Computed values

LiZnAlS3 (Cc)
functional: r2SCAN
magnetic moment: 0.00 Bohr magnetons per atom

MgZn3Si3As6Se (R3)
functional: r2SCANh
magnetic moment: 0.00 Bohr magnetons per atom

CrWO4 (C2/m)
functional: r2SCAN
magnetic moment: 0.00 Bohr magnetons per atom

BaCuSbF (P4/nmm)
functional: r2SCAN+rVV10
magnetic moment: 0.00 Bohr magnetons per atom

BaMgCdBiSb (P2/m)
functional: r2SCAN
magnetic moment: 0.00 Bohr magnetons per atom

In2GaS4 (Fd-3m)
functional: r2SCAN
magnetic moment: 0.00 Bohr magnetons per atom

Ti2Nb4V4O11 (C2/m)
functional: r2SCAN+U
magnetic moment: 0.00 Bohr magnetons per atom

LiLuMg2Cd4Te8 (P-3m1)
functional: r2SCAN+rVV10
magnetic moment: 0.00 Bohr magnetons per atom

Ra4Ba4PtHf7O24 (P-43m)
functional: r2SCAN+rVV10
magnetic moment: 0.00 Bohr magnetons per atom

LiCu2VSe4 (P-42m)
functional: r2SCAN
magnetic moment: 0.00 Bohr magnetons per atom

NiGe (nickel germanide) (P4/nmm)
functional: r2SCAN
magnetic moment: 0.00 Bohr magnetons per atom

Ti2Nb2W3Si4N13 (P3m1)
functional: PBEsol
magnetic moment: 0.00 Bohr magnetons per atom

Sc5O7 (C2/m)
functional: r2SCAN
magnetic moment: 0.00 Bohr magnetons per atom

TlNbI3Br3 (R3)
functional: vdW-DF-cx
magnetic moment: 0.00 Bohr magnetons per atom

BaSrTe2 (R-3m)
functional: r2SCAN
magnetic moment: 0.00 Bohr magnetons per atom

SrLa3Te4 (Pm-3m)
functional: r2SCAN
magnetic moment: 0.00 Bohr magnetons per atom

Ge3SiO8 (P-4)
functional: r2SCAN
magnetic moment: 0.00 Bohr magnetons per atom

PdPtS2 (P42/m)
functional: r2SCAN
magnetic moment: 0.00 Bohr magnetons per atom

ZnB2Se4 (I-4)
functional: PBEsol
magnetic moment: 0.00 Bohr magnetons per atom

SnAs2 (C2/m)
functional: r2SCAN
magnetic moment: 0.00 Bohr magnetons per atom

GaTaN2 (R3m)
functional: HSE06
magnetic moment: 0.00 Bohr magnetons per atom

Hf4Si3AsTe4 (P-42m)
functional: r2SCAN
magnetic moment: 0.00 Bohr magnetons per atom

titanium dioxide-II (Pbcn)
functional: r2SCAN+rVV10
magnetic moment: 0.00 Bohr magnetons per atom

ThHf2O6 (C2/m)
functional: PBE0
magnetic moment: 0.00 Bohr magnetons per atom

ZnGaAlGeN4 (I-4)
functional: HSE06
magnetic moment: 0.00 Bohr magnetons per atom

Ru3OsSi4 (R-3m)
functional: r2SCAN
magnetic moment: 0.00 Bohr magnetons per atom

Zr4Mo4Re3Ru (P3m1)
functional: r2SCAN
magnetic moment: 0.00 Bohr magnetons per atom

Sc2Cu3Zn8Al6 (R-3m)
functional: PBEsol
magnetic moment: 0.00 Bohr magnetons per atom

BaBe(CN2)2 (Pnma)
functional: r2SCAN+rVV10
magnetic moment: 0.00 Bohr magnetons per atom

Hf5ReOs4 (R-3m)
functional: PBEsol
magnetic moment: 0.00 Bohr magnetons per atom

BaAgTeF (P4/nmm)
functional: r2SCAN
magnetic moment: 0.00 Bohr magnetons per atom

TlCuHfTe3 (Cmcm)
functional: r2SCAN+rVV10
magnetic moment: 0.00 Bohr magnetons per atom